Simulation summary

We ran HSE06 on Ca1 Mg1 Mo1 O6 Sr1 [#216] and found that its E_f is -2.62 eV atom⁻¹.

When Ga2 Te5 [#12] is calculated with r2SCAN+rVV10, the electron band mass is 0.42 m_0.